compound  space group  case  functional  remark  result
SbAs5S3Se6  Cm  ε_[100] = -1.5%, uniaxial  r2SCAN+D3(BJ)  -  maximum distance from S to its first-shell neighbors 2.908 Å; mean strain normal to the load axis 0.453 %
Li3AgI4  Amm2  -  PET-OMat-S (machine-learned potential)  -  Voigt–Reuss–Hill shear modulus 4.61 GPa; Hill Young's modulus EH 12.63 GPa; Poisson's ratio νH in the Hill approximation 0.370; isotropic aggregate VP 2.403 km/s; speed of sound (shear waves, polycrystal) 1.091 km/s; Debye temperature (elastic) 112.9 K
MoAu3  I4/mmm  -  DFT (r2SCAN)  doubtful  net magnetic moment μ 0.6 μ_B/atom
Y2ZrCu6  P6/mmm  -  AM05  doubtful: it includes the strain energy of another functional's geometry  enthalpy of formation -0.1 eV/atom
Fe3PdNi12  P4/mmm  -  DFT (r2SCAN)  -  net magnetic moment μ 1.1 μ_B/atom
CoNiInSb  Pmma  +3% biaxial strain in the (100) plane  DFT-LDA  -  net magnetic moment μ 0.2 μ_B/atom
Ba3Ti2O3S4  P6_3  -  DFT (PBEsol)  -  enthalpy of formation -2.4 eV/atom
BaBiSe2F  P4/nmm  ε_[110] = +1%, uniaxial  GLLB-SC  -  calculated Eg (direct) 1.450 eV